DFT results

We ran MACE-MPA-0 (machine-learned potential) on LiHfRhGe [F-43m] and found that its min. optical phonon freq. at Γ (imag. as negative) is 167.9 1/cm.
When Pb2SnSTe2 [I4/mmm] is calculated with GGA-PBEsol, the average volume per atom is 30 A^3/atom.
When ZnTiH6 [Fm-3m] is calculated with r²SCAN (remark: without LO-TO splitting), the highest-frequency Γ mode without LO–TO splitting is 1896 1/cm.
When SiC [P3m1] (under uniaxial strain of +2% in the [1-100] direction, other dimensions fixed) is calculated with EV93, the electron effective mass m* is 0.36 m0. Experimentally, unstrained SiC (alpha, wurtzite, P63mc) has an electron mass of 0.6 m_e (300 K).
When Zr2Pd7 [C2/m] is calculated with MACE-MPA-0 (machine-learned potential), the heat of formation is -0.6 eV per atom.
When ZrHfSe2Te2 [P2/m] (under uniaxial strain of -1.5% in the [100] direction) is calculated with r2SCAN+rVV10, the average volume per atom is 28 A^3/atom.
When RhSn2 [Cmce] (under uniaxial strain of +2% in the [100] direction) is calculated with r²SCAN, the total energy per atom referenced to zero strain is 3.591 meV per atom and the σ (uniaxial, tension positive) is 2.874 GPa.
When FeAu2Ag6 [C2/m] is calculated with HSE, the average volume per atom is 17 A^3/atom.